Simulation summary

Au5Ga (space group P2_1/m) by DFT (r2SCAN) -> Im ε_inter at ħω = 0.5 eV 149, Im ε_inter at ħω = 0.75 eV 81, Im ε_inter at ħω = 1 eV 43, Im ε_inter at ħω = 1.25 eV 26, Im ε_inter at ħω = 1.5 eV 19, Im ε_inter at ħω = 2 eV 11